{"compound": "Si/Ti-terminated Ti5Si3(0001) with adsorbed Ti(CH3)Cl2", "method": "rev-vdW-DF2", "remark": "the program warned about an electronic state", "r_max(Ti–Cl), adsorbate-internal bonds [Å]": 2.45}